First-principles data

titanium nitride (100)/barium bromide (001) interface, lattice match 2 by r²SCAN+rVV10 with HSE06 band edges (remark: this method failed a lab check: a barrier's change between two metals on one substrate) => barrier height Φ<sub>Bn</sub> 1.50 eV, barrier height Φ<sub>Bp</sub> 3.69 eV
sodium nitrate (10-11)/trigonal germanium dioxide (10-10) stack by r²SCAN+rVV10 => closest atomic contact across the interface 1.88 Å
iridium oxide (110)/1L bismuth oxychloride junction by r²SCAN+rVV10 with HSE06 band edges (remark: the sheet didn't stay whole; this method failed a lab check: a barrier's change between two contacts, against spectra) => barrier height Φ<sub>Bp</sub> 3.23 eV
aluminum(100)/iron monosilicide (100) stack by r²SCAN+rVV10 (remark: this method failed a lab check: work of separation) => W<sub>sep</sub> 3.32 J m⁻²
germanium monosulfide (100) on an Ag<sub>2</sub>BaS<sub>2</sub>(0001) substrate by r²SCAN+rVV10 with HSE06 band edges => valence band offset of GeS with respect to Ag<sub>2</sub>BaS<sub>2</sub> 0.0532 eV, conduction band offset of GeS with respect to Ag<sub>2</sub>BaS<sub>2</sub> -0.245 eV
stack of two InSb<sub>2</sub>S<sub>4</sub>Cl monolayers by r²SCAN+rVV10 => work of separation W<sub>sep</sub> 0.402 J m⁻², shear stiffness 17.9 GPa/nm, z<sub>min</sub>(upper-layer nuclei) − z<sub>max</sub>(lower-layer nuclei) 1.75 Å
FeNi<sub>3</sub>(111)/tantalum disilicide (0001) stack by r²SCAN+rVV10 => W<sub>sep</sub> 4.75 J m⁻², closest atomic contact across the interface 2.28 Å, ΔΦ (FeNi<sub>3</sub> relative to TaSi<sub>2</sub>) 1.03 eV
Si<sub>1−x</sub>Ge<sub>x</sub> (x = 0.90625)/Zn<sub>0.375</sub>Cd<sub>0.25</sub>Mg<sub>0.375</sub>S heterojunction, pseudomorphic on Ge(110) by HSE06 + spin-orbit coupling (remark: this method failed a lab check: barrier for electrons) => conduction band offset of Zn<sub>0.375</sub>Cd<sub>0.25</sub>Mg<sub>0.375</sub>S with respect to Si<sub>0.09375</sub>Ge<sub>0.90625</sub> -0.0478 eV
TaRu(111)/BaCu<sub>2</sub>S<sub>2</sub>(100) stack by r²SCAN+rVV10 (remark: this method failed a lab check: work of separation) => W<sub>sep</sub> 3.37 J m⁻²
lanthanum copper oxyselenide (102) on a bismuth diselenide (100) substrate by r²SCAN+rVV10 with HSE06 band edges => valence band offset of LaCuOSe with respect to BiSe<sub>2</sub> 0.472 eV, conduction band offset of LaCuOSe with respect to BiSe<sub>2</sub> 2.15 eV
germanium(100) on a magnesium sulfide (100) substrate by r²SCAN+rVV10 with HSE06 band edges => valence band offset of Ge with respect to MgS 2.67 eV, conduction band offset of Ge with respect to MgS -0.493 eV
tantalum disulfide (0001)/tetragonal lead titanate (100) stack by r²SCAN+rVV10 => closest atomic contact across the interface 2.78 Å, interface dipole 0.249 eV